{"compound": "GaP", "system": "Te_{P}–V_{Ga} complex, charge -1, spin 1/2, about Cs symmetry, nucleus: Te with 3 Ga at 2.60 to 2.63 Å, part of the defect, 3.59 Å from the atom with the most spin", "method": "DFT-HSE06", "remark": "rough, as it's sensitive to the k-mesh; the isotropic part lacks core polarization; in a test radical the isotropic part was over 25% off the all-electron value", "isotropic ¹²⁵Te hyperfine coupling a [MHz]": -95.0, "axial ¹²⁵Te hyperfine coupling b (A∥ = a + 2b) [MHz]": -15.6}